LiSrIrF$_{6}$ (space group P312) | r²SCAN shifted to the HSE06 gap | n$_{∞}$ 1.53 | optical permittivity ε$_{opt}$ 2.34 | n at 589 nm 1.54 | optical birefringence (λ → ∞) 0.005 | 589 nm birefringence 0.005 | Abbe value 74
Cs$_{3}$AcU$_{2}$S$_{9}$ (space group P$\bar{3}$m1) | r²SCAN shifted to the HSE06 gap with spin–orbit coupling | n$_{∞}$ 2.78 | optical permittivity ε$_{opt}$ 7.74 | n at 589 nm 2.74 | optical birefringence (λ → ∞) 0.113 | 589 nm birefringence 0.250 | photon energy hν at the 1 per micron onset of direct absorption 1.19 eV
TlAsClF3 (space group P-1) | r²SCAN shifted to the HSE06 gap | n$_{∞}$ 1.80 | optical permittivity ε$_{opt}$ 3.22 | n at 589 nm 1.84 | optical birefringence (λ → ∞) 0.095 | 589 nm birefringence 0.109 | Abbe value 27
Na$_{2}$MgMnF$_{6}$ (space group P2$_{1}$/c) | r²SCAN+U shifted to the HSE06 gap | n$_{∞}$ 1.40 | optical permittivity ε$_{opt}$ 1.96 | n at 589 nm 1.41 | optical birefringence (λ → ∞) 0.002 | 589 nm birefringence 0.002 | Abbe value 94
CsBiBeS$_{3}$ (space group P2$_{1}$/m) | r²SCAN+rVV10 shifted to the HSE06 gap | n$_{∞}$ 2.41 | optical permittivity ε$_{opt}$ 5.83 | n at 589 nm 2.59 | optical birefringence (λ → ∞) 0.235 | 589 nm birefringence 0.315 | Abbe value 9.8
KAgH$_{2}$ (space group I$\bar{4}$2d) | r²SCAN shifted to the HSE06 gap | n$_{∞}$ 2.08 | optical permittivity ε$_{opt}$ 4.31 | n at 589 nm 2.18 | optical birefringence (λ → ∞) 0.003 | 589 nm birefringence 0.001 | Abbe value 13
Gd5AgS8 (space group I-4) | r²SCAN shifted to the HSE06 gap | n$_{∞}$ 2.71 | optical permittivity ε$_{opt}$ 7.37 | n at 589 nm 2.92 | optical birefringence (λ → ∞) 0.009 | 589 nm birefringence 0.027 | photon energy hν at the 1 per micron onset of direct absorption 2.81 eV
Te$_{6}$O$_{11}$Cl$_{2}$ (space group Cmcm) | r²SCAN+rVV10 shifted to the HSE06 gap | n$_{∞}$ 2.22 | optical permittivity ε$_{opt}$ 4.93 | n at 589 nm 2.31 | optical birefringence (λ → ∞) 0.087 | 589 nm birefringence 0.104 | Abbe value 19
Sr$_{4}$AsCl$_{5}$ (space group C2/m) | r²SCAN+rVV10 shifted to the HSE06 gap | n$_{∞}$ 1.91 | optical permittivity ε$_{opt}$ 3.65 | n at 589 nm 2.01 | optical birefringence (λ → ∞) 0.029 | 589 nm birefringence 0.051 | Abbe value 11
La5O4F7 (space group C2) | r²SCAN shifted to the HSE06 gap | n$_{∞}$ 1.77 | optical permittivity ε$_{opt}$ 3.12 | n at 589 nm 1.79 | optical birefringence (λ → ∞) 0.025 | 589 nm birefringence 0.027 | Abbe value 56
CrO(SeO$_{4}$) (space group P$\bar{1}$) | r²SCAN shifted to the HSE06 gap | n$_{∞}$ 3.32 | optical permittivity ε$_{opt}$ 11.0 | optical birefringence (λ → ∞) 2.950 | 589 nm birefringence 1.852 | photon energy hν at the 1 per micron onset of direct absorption 1.08 eV | calculated absorption onset relative to the band gap 0.01 eV
LaFeF$_{6}$ (space group Fm$\bar{3}$m) | r²SCAN+U shifted to the HSE06 gap | n$_{∞}$ 1.43 | optical permittivity ε$_{opt}$ 2.04 | n at 589 nm 1.44 | Abbe value 52 | photon energy hν at the 1 per micron onset of direct absorption 6.33 eV | calculated absorption onset relative to the band gap 0.84 eV
InAlI4 (space group P21/m) | r²SCAN+rVV10 shifted to the HSE06 gap | n$_{∞}$ 2.14 | optical permittivity ε$_{opt}$ 4.59 | n at 589 nm 2.25 | optical birefringence (λ → ∞) 0.056 | 589 nm birefringence 0.067 | Abbe value 14
Sc$_{4}$In$_{2}$O$_{9}$ (space group P$\bar{3}$c1) | r²SCAN shifted to the HSE06 gap | n$_{∞}$ 2.00 | optical permittivity ε$_{opt}$ 4.00 | n at 589 nm 2.04 | optical birefringence (λ → ∞) 0.057 | 589 nm birefringence 0.061 | Abbe value 37
Na$_{5}$CeS$_{4}$ (space group Immm) | r²SCAN+rVV10 shifted to the HSE06 gap | n$_{∞}$ 1.83 | optical permittivity ε$_{opt}$ 3.35 | n at 589 nm 1.87 | optical birefringence (λ → ∞) 0.040 | 589 nm birefringence 0.045 | Abbe value 28
La3NbO7 (space group Pnma) | r²SCAN shifted to the HSE06 gap | n$_{∞}$ 2.08 | optical permittivity ε$_{opt}$ 4.32 | n at 589 nm 2.13 | optical birefringence (λ → ∞) 0.046 | 589 nm birefringence 0.051 | Abbe value 31
Li$_{4}$CoTiO$_{6}$ (space group C2) | r²SCAN+U shifted to the HSE06 gap | n$_{∞}$ 2.25 | optical permittivity ε$_{opt}$ 5.07 | n at 589 nm 2.39 | optical birefringence (λ → ∞) 0.174 | 589 nm birefringence 0.227 | Abbe value 11
RbNaCoO$_{3}$ (space group C2/c) | r²SCAN+U shifted to the HSE06 gap | n$_{∞}$ 2.10 | optical permittivity ε$_{opt}$ 4.43 | n at 589 nm 2.45 | optical birefringence (λ → ∞) 0.377 | 589 nm birefringence 0.453 | photon energy hν at the 1 per micron onset of direct absorption 2.18 eV
C$_{8}$H$_{18}$Br$_{4}$Si$_{2}$ (space group P$\bar{1}$) | r²SCAN+rVV10 shifted to the HSE06 gap | n$_{∞}$ 1.73 | optical permittivity ε$_{opt}$ 2.98 | n at 589 nm 1.76 | optical birefringence (λ → ∞) 0.075 | 589 nm birefringence 0.080 | Abbe value 36
BaMg$_{2}$(AsO$_{4}$)$_{2}$ (space group R$\bar{3}$) | r²SCAN shifted to the HSE06 gap | n$_{∞}$ 1.72 | optical permittivity ε$_{opt}$ 2.96 | n at 589 nm 1.74 | optical birefringence (λ → ∞) 0.009 | 589 nm birefringence 0.010 | Abbe value 58
Na$_{4}$Ac$_{3}$SbS$_{8}$ (space group R$\bar{3}$m) | r²SCAN+rVV10 shifted to the HSE06 gap | n$_{∞}$ 2.41 | optical permittivity ε$_{opt}$ 5.81 | n at 589 nm 2.62 | optical birefringence (λ → ∞) 0.156 | 589 nm birefringence 0.222 | Abbe value 7.4
RbFeBP$_{2}$O$_{8}$(OH) (space group P2$_{1}$/c) | r²SCAN+U shifted to the HSE06 gap | n$_{∞}$ 1.64 | optical permittivity ε$_{opt}$ 2.67 | n at 589 nm 1.66 | optical birefringence (λ → ∞) 0.030 | 589 nm birefringence 0.036 | Abbe value 34
CsCmW$_{2}$O$_{8}$ (space group C2/c) | r²SCAN shifted to the HSE06 gap | n$_{∞}$ 2.09 | optical permittivity ε$_{opt}$ 4.36 | n at 589 nm 2.14 | optical birefringence (λ → ∞) 0.055 | 589 nm birefringence 0.060 | Abbe value 32
C$_{8}$H$_{14}$Cl$_{4}$CuN$_{4}$S$_{2}$ (space group P$\bar{1}$) | r²SCAN+rVV10 shifted to the HSE06 gap | n$_{∞}$ 1.76 | optical permittivity ε$_{opt}$ 3.11 | n at 589 nm 1.82 | optical birefringence (λ → ∞) 0.135 | 589 nm birefringence 0.158 | photon energy hν at the 1 per micron onset of direct absorption 2.04 eV